| crystal | system | method | remark | E_ads of the molecule (negative = bound) [eV] |
|---|---|---|---|---|
| OH-terminated amorphous SiO₂ (4.1 OH nm⁻²) | MoCl5 adsorbed on a full inhibitor layer of HCOOH (bound by HCOOH + OH* → CHO2* + H2O; 4.1 per nm²), less one molecule per cell,, lateral cell area: 1.45 nm² | r2SCAN+rVV10 | not checked against measurements; one patch of a glass that a learned potential made; the slab has a lower form | -0.98 |